First-principles data

[r2SCAN] Si self-diffusion along the Σ7 (321)[-111] symmetric tilt grain boundary in diamond-cubic Si, net charge 0 e (remark: not checked against measurements): Q along [1̄11] (formation + migration) = 3.20 eV, Q along [14̄5] (formation + migration) = 3.29 eV